First-principles data

| crystal | space group | system | theory | remark | result |
|---|---|---|---|---|---|
| BaSrAuAs | F4̄3m | - | PBEsol | - | V/N 28 Å³ per atom |
| NbPt₄ | I4/m | - | PET-OMAD-S (machine-learned potential) | - | highest Gamma-point phonon wavenumber of the calculated cell 201.8 cm^-1 |
| Hg₂SnSiAs₄ | I4̄ | - | r²SCAN | - | D_calc 6.703 g/cm^3; nearest-neighbor distance averaged over all atoms 2.477 Å; unit-cell edge length a 6.023 Å; lattice parameter c 11.58 Å; average of the 4 shortest interatomic distances from the Hg site 2.657 Å |
| NiCu₂Zn | Fm3̄m | - | optB88-vdW | without LO-TO splitting | ω_max(Γ) 237 cm^-1 |
| MgPd₂Zn | Cmmm | - | PBEsol | - | ρ(300 K) 4 micro-ohm cm |
| RbMg4P2As | P4/mmm | +2.4% uniaxial strain along [100] | LDA | - | V/N 24 Å³ per atom |
| MnPd₂PtO₆ | Cmmm | (001) in-plane biaxial strain of +1.5% | r²SCAN | - | lowest zone-center optical phonon frequency (negative if imaginary) 112.2 cm^-1 |
| MoRu3Al2 | P4/mmm | - | HSE06 | - | elastic stiffness coefficient c33 422.5 GPa; elastic stiffness coefficient c44 126.3 GPa; isotropic Poisson ratio (VRH) 0.299; longitudinal sound velocity v_l (polycrystalline) 6.580 km s⁻¹; v_t (polycrystal) 3.525 km s⁻¹; θ_D from elastic constants 491.0 K |
| Ca₂ZnO₃ | Immm | in the Sr₂ZnO₃ lattice | r²SCAN | - | theoretical direct band gap 2.023 eV |
| B₂Al₂NP₃ | C2 | - | r²SCAN | - | hole conductivity effective mass (directional harmonic mean) 0.328 m_0 |
| Ti4Ru3Al | Pmmm | - | PBEsol | - | electronic density of states near the Fermi level (within about 0.2 eV) 0.469 states/eV per atom; G_VRH 87.75 GPa; Hill-averaged Young's modulus 229.7 GPa; isotropic Poisson ratio (VRH) 0.308; longitudinal sound velocity v_l (polycrystalline) 6.503 km s⁻¹; v_t (polycrystal) 3.422 km s⁻¹ |
| ScIr₂In | P4/mmm | - | LDA | - | V/N 16 Å³ per atom |
| Na₂Li₂SnO₄ | C2/m | - | r²SCAN | without LO-TO splitting | ω_max(Γ) 606 cm^-1 |
| Sr₂CaTe₃ | P3̄m1 | - | MS2 | - | theoretical bandgap energy 2.0 eV |
| SnPAsO6 | P312 | - | PBEsol | without LO-TO splitting | ω_max(Γ) 767 cm^-1 |
| RbCrS₂ | R3m | (101̄0) in-plane biaxial strain of -2% | PBEsol0 | - | lowest zone-center optical phonon frequency (negative if imaginary) 95.32 cm^-1 |